Simulation summary

r2SCAN+rVV10//rev-vdW-DF2 predicts that CH3CHOH adsorbate on Rh(111) predosed with 1.3 hfac per square nanometre (1.57 nm² cell, hfac: hexafluoroacetylacetonate) (remark: the same calculation in rev-vdW-DF2 missed its lab check on clean surfaces; the slab's lower magnetic state isn't used; the clean surface's cell may differ in width) has an E_ads − E_ads(clean surface), positive if weaker of -0.30 eV.
RPBE//rev-vdW-DF2 predicts that CH2 adsorbed on the (110) face of molybdenum with an existing adlayer of 2.3 EtCp/nm² (1.75 nm² cell) (remark: the same calculation in rev-vdW-DF2 missed its lab check on clean surfaces; the clean surface's cell may differ in width) has an E_ads − E_ads(clean surface), positive if weaker of 0.47 eV.
optB88-vdW//rev-vdW-DF2 gives the EtCp-covered Ir(111) surface (1.9 ligands/nm²) with one I adatom added (1.61 nm² cell) (remark: the same calculation in rev-vdW-DF2 missed its lab check on clean surfaces; the clean surface's cell may differ in width) an E_ads − E_ads(clean surface), positive if weaker of 0.21 eV.
r2SCAN+rVV10//rev-vdW-DF2 predicts that Ru(EtCp) adsorbed on Ru(10-15) precovered with 11.8 O per nm² (1.35 nm² cell) (remark: the same calculation in rev-vdW-DF2 missed its lab check on clean surfaces; an adsorbate's ring lies on the surface, and has nearly left its metal; the search may have missed a lower arrangement of the layer; it binds differently on the clean surface) has an E_ads − E_ads(clean surface), positive if weaker of 1.79 eV.